NaCl-type Al<sub>0.75</sub>Sc<sub>0.25</sub>N with 8.33% Zn and 8.33% Hf substitution on the cation sublattice, stress-free, one quasi-random Al28Sc12Hf4Zn4N48 cell; DFT-PBEsol (remark: the same calculation in r2SCAN+rVV10 missed its lab check); energy relative to the wurtzite phase: 34.2 meV per formula unit
rock salt AlN with C on 4.17% of the anion sites and O on 4.17% of the anion sites, stress-free, Al48C2N44O2 cell; r2SCAN+rVV10 (remark: this method missed its lab check); energy relative to the wurtzite phase: 292.5 meV per formula unit
rock salt GaN with Ca on 33.3% of the cation sites and Nb on 16.7% of the cation sites, stress-free, one quasi-random Ga24Ca16Nb8N48 cell; DFT (LDA) (remark: the same calculation in r2SCAN+rVV10 missed its lab check); energy relative to the wurtzite phase: 84.3 meV per formula unit
zb-AlN:Be,Zr with Be on 4.17% and Zr on 4.17% of cation sites, stress-free, one quasi-random Al44Be2Zr2N48 cell; DFT-r2SCAN (remark: not checked against measurements); energy relative to the wurtzite phase: 62.8 meV per formula unit
AlN:Ca,Sn (16.7 and 16.7 cat%, respectively), layered hexagonal structure with the layers fixed flat, stress-free, one quasi-random Al32Ca8Sn8N48 cell; HSE06 on r2SCAN+rVV10 geometries (remark: not checked against measurements); energy relative to the wurtzite phase: 251.1 meV per formula unit
zb-AlN:B,La with B on 4.17% and La on 4.17% of cation sites, stress-free, one quasi-random Al44B2La2N48 cell; DFT-r2SCAN (remark: not checked against measurements); energy relative to the wurtzite phase: 52.0 meV per formula unit
zb-AlN:B,La with B on 12.5% and La on 12.5% of cation sites, stress-free, one quasi-random Al36B6La6N48 cell; DFT-r2SCAN (remark: not checked against measurements); energy relative to the wurtzite phase: 42.5 meV per formula unit
layered hexagonal (held flat) GaN with Be on 12.5% of the cation sites and Ti on 12.5% of the cation sites, stress-free, one quasi-random Ga36Be6Ti6N48 cell; HSE06 on r2SCAN+rVV10 geometries (remark: not checked against measurements); energy relative to the wurtzite phase: 338.6 meV per formula unit
NaCl-type AlN with 4.17% Sr and 4.17% Ti substitution on the cation sublattice, stress-free, one quasi-random Al44Sr2Ti2N48 cell; DFT-PBEsol (remark: the same calculation in r2SCAN+rVV10 missed its lab check); energy relative to the wurtzite phase: 259.0 meV per formula unit
rock-salt Zn<sub>0.67</sub>Mg<sub>0.33</sub>O with 12.5% Y substitution and 6.25% compensating cation vacancies (both per cation site), stress-free, one quasi-random Zn23Mg16Y6O48 cell; DFT (LDA) (remark: the same calculation in r2SCAN+rVV10 missed its lab check); energy relative to the wurtzite phase: -45.8 meV per formula unit
zinc blende ZnO with Na on 25% of the cation sites and In on 25% of the cation sites, stress-free, one quasi-random Zn24Na12In12O48 cell; HSE06 on r2SCAN+rVV10 geometries (remark: not checked against measurements; a structure has almost no gap, so the k-mesh may be too coarse); energy relative to the wurtzite phase: 40.3 meV per formula unit
GaN:Li,Ti (4.17 and 8.33 cat%, respectively), layered hexagonal structure with the layers fixed flat, stress-free, one quasi-random Ga42Ti4Li2N48 cell; DFT (LDA) (remark: not checked against measurements); energy relative to the wurtzite phase: 364.3 meV per formula unit
Cr-substituted GaN in the layered hexagonal phase, kept flat, with Cr at 16.7% cation-site occupancy, stress-free, one quasi-random Ga40Cr8N48 cell; r2SCAN+rVV10 (remark: not checked against measurements); energy relative to the wurtzite phase: 335.7 meV per formula unit
rock salt AlN with Sr on 8.33% of the cation sites and Ge on 8.33% of the cation sites, stress-free, one quasi-random Al40Sr4Ge4N48 cell; HSE06 on r2SCAN+rVV10 geometries (remark: the same calculation in r2SCAN+rVV10 missed its lab check); energy relative to the wurtzite phase: 461.7 meV per formula unit
(Ca, O)-codoped zb-Al<sub>0.75</sub>Sc<sub>0.25</sub>N (Ca on 4.17% of cation sites, O on 4.17% of anion sites), stress-free, one quasi-random Al34Sc12Ca2N46O2 cell; r2SCAN+rVV10 (remark: not checked against measurements); energy relative to the wurtzite phase: 116.9 meV per formula unit
layered hexagonal (held flat) BeO with Mg on 8.33% of the cation sites, stress-free, one quasi-random Be44Mg4O48 cell; DFT (LDA) (remark: not checked against measurements); energy relative to the wurtzite phase: 298.8 meV per formula unit
NaCl-type ZnO with 4.17% Na and 4.17% B substitution on the cation sublattice, stress-free, one quasi-random Zn44Na2B2O48 cell; r2SCAN+rVV10 (remark: this method missed its lab check); energy relative to the wurtzite phase: 149.0 meV per formula unit
zb-GaN:Mg,Sn with Mg on 16.7% and Sn on 16.7% of cation sites, stress-free, one quasi-random Ga32Mg8Sn8N48 cell; DFT-r2SCAN (remark: not checked against measurements); energy relative to the wurtzite phase: 3.9 meV per formula unit
layered hexagonal polymorph of Al<sub>0.75</sub>Sc<sub>0.25</sub>N (kept unbuckled) containing 4.17% hafnium in its cation sublattice and 4.17% carbon in its anion sublattice, stress-free, one quasi-random Al34Sc12Hf2C2N46 cell; HSE06 on r2SCAN+rVV10 geometries (remark: not checked against measurements); energy relative to the wurtzite phase: 100.1 meV per formula unit
zb-AlN:In,Gd with In on 12.5% and Gd on 12.5% of cation sites, stress-free, one quasi-random Al36In6Gd6N48 cell; r2SCAN+rVV10 (remark: not checked against measurements); energy relative to the wurtzite phase: 54.7 meV per formula unit
rock salt Al0.67Sc0.33N with Mg on 4.17% of the cation sites and Hf on 4.17% of the cation sites, stress-free, one quasi-random Al28Sc16Hf2Mg2N48 cell; DFT-PBEsol (remark: the same calculation in r2SCAN+rVV10 missed its lab check); energy relative to the wurtzite phase: -3.4 meV per formula unit
zb-GaN:Sr,Ti with Sr on 4.17% and Ti on 4.17% of cation sites, stress-free, one quasi-random Ga44Sr2Ti2N48 cell; DFT-r2SCAN (remark: not checked against measurements); energy relative to the wurtzite phase: 35.4 meV per formula unit
rock salt AlN with In on 4.17% of the cation sites and Y on 4.17% of the cation sites, stress-free, one quasi-random Al44In2Y2N48 cell; DFT-PBEsol (remark: the same calculation in r2SCAN+rVV10 missed its lab check); energy relative to the wurtzite phase: 272.2 meV per formula unit
zb-ZnO:Na,Al with Na on 25% and Al on 25% of cation sites, stress-free, one quasi-random Zn24Na12Al12O48 cell; HSE06 on r2SCAN+rVV10 geometries (remark: not checked against measurements); energy relative to the wurtzite phase: 33.9 meV per formula unit